{"compound": "amorphous In-Ga oxide (In:Ga = 1:5)", "system": "O atom (bonded to 3 Ga at 1.86 to 2.32 Å), defect-free, quenched sample 5", "method": "HSE06 on r2SCAN geometries", "remark": "such values missed their lab check; a learned potential made the glass; the sign means little, as η is near 1", "C_Q (e²qQ/h) of ¹⁷O [MHz]": 5.07}
{"compound": "cleavage of the Ge–Si bond by aqueous F⁻ in the GeH2F-SiH3 cluster model of SiGe", "system": "3 further explicit waters, etchant at 1 mol/L, direct path with no adduct", "method": "LC-ωPBE-D3(BJ)/SMD//B3LYP-D4", "remark": "this method missed its lab check", "G_rel of the reactant complex (RC) at 25 °C, with the infinitely separated reactants set to zero [kJ mol⁻¹]": 40.9, "Gibbs energy of the first transition state relative to the separated reactants (Ge-F forms, Ge-O forms and Ge-Si breaks, 25 °C) [kJ/mol]": 164.5, "G(intermediate) − G(separated reactants) at 25 °C (bond broken, new group on the center) [kJ mol⁻¹]": 155.7, "Gibbs free energy change from the isolated reactants to the second transition state (hydrogen transfer) at 25 °C [kJ mol⁻¹]": 151.9, "ΔG of the product complex vs. separated reactants (25 °C) [kJ mol⁻¹]": 1.3}
{"compound": "N2H4 on the Rh(111) surface at a hexafluoroacetylacetonate precoverage of 1.3 nm⁻²", "system": "1.57 nm² cell, hfac: hexafluoroacetylacetonate", "method": "RPBE//rev-vdW-DF2", "remark": "the same calculation in rev-vdW-DF2 missed its lab check on clean surfaces", "E_ads (negative if bound) [eV]": -1.10}
{"compound": "rutile TiO2", "system": "Mo_Ti defect, charge +1, spin 1/2, about Cs symmetry, nucleus: Ti with 6 O at 1.94 to 2.01 Å, 3.6 Å from the atom with the most spin, mean of 2 alike", "method": "PBEsol on HSE06 geometries", "remark": "hardly checked against measurements for such a metal; its structure isn't quite that of the measured centre", "⁴⁷Ti Fermi contact term a_iso [MHz]": -4.19, "⁴⁷Ti anisotropic hyperfine coupling b (A∥ = a + 2b) [MHz]": -0.58}
{"compound": "amorphous In-Ga-Zn oxide (In:Ga:Zn = 10:1:1)", "system": "O atom (neighbours Ga at 1.88 Å (which has 3 O), In at 2.10 Å (5 O), In at 2.14 Å (5 O); 2.59 Å from the defect) at an O vacancy with one H 2.7 Å away (charge -1; as H on metal; the missing O was bonded to 3 In; the metals nearest to the vacant site are Ga at 1.6 Å, In at 2.1 Å, In at 2.1 Å, In at 2.2 Å and In at 3.9 Å)", "method": "HSE06 ΔSCF on r2SCAN geometries", "remark": "not checked against measurements; a learned potential made the glass; it may ionize in a larger cell; metals trap two of the electrons, and in HSE06 such forms are almost never as stable as charge +1; without the cell's charged background, about 0.2 eV higher per unit of positive charge", "XPS chemical shift ΔEb of the O 1s level relative to its mean in the defect-free film [eV]": -0.42}
{"compound": "the reaction SiCl2CH3* → SiClCH3* + Cl* on Si-terminated Mo5Si3(110)", "method": "harmonic transition-state theory on optB88-vdW//rev-vdW-DF2", "remark": "the same calculation in rev-vdW-DF2 missed its lab check on barriers", "log10 kf(200 °C) in s⁻¹": 10.0, "log10 kf(300 °C) in s⁻¹": 10.5, "log10 kf(400 °C) in s⁻¹": 10.8, "base-10 logarithm of the per-site reverse rate constant in s⁻¹ at 300 °C and unit coverages": 3.4}
{"compound": "diamond cubic Si", "space_group": "Fd-3m, no. 227", "system": "Sn_Si–Te_Si pair, charge +1, spin 1/2, about C3v symmetry, nucleus: Si with 4 Si at 2.35 to 2.36 Å, 5.76 Å from the atom with the most spin, mean of 6 alike", "method": "PBEsol on HSE06 geometries", "remark": "probably depends on the cell's size; the isotropic part lacks core polarization", "isotropic hyperfine interaction with the ²⁹Si nucleus [MHz]": -19.5, "b(²⁹Si) (A∥ = a + 2b) [MHz]": -0.28}
{"compound": "acetylacetone (enol) adsorbed on hydroxylated α-Al2O3(1-102), with 4.1 terminal OH and 4.1 bridging OH per nm²", "system": "coverage 0.82 per nm², intact", "method": "HSE06-D3//r2SCAN+rVV10", "remark": "not checked against measurements; at best metastable, as a reacted form is lower in r2SCAN+rVV10", "adsorption energy E_ads (negative = exothermic) [eV]": -1.71}